Computed values

With LDA, we obtain for La4O4SSe in P2/m, no. 10 (remark: doubtful) a me* of 0.92 m_e.
Calculations on C11b AlCr2 in I4/mmm, no. 139 with LDA yield a density of states within about 0.2 eV of the Fermi energy of 0.858 states/eV per atom and a Fermi-surface average of vF of 2.747 10⁵ m/s.
With r2SCAN, we obtain for TaWN2 in Cm a formation energy per atom of -0.49 eV atom⁻¹.
Calculations on Li6PBi in P-6m2 (+0.75% biaxial strain in the (0001) plane) with SCAN yield a calculated energy gap of 0.51 eV.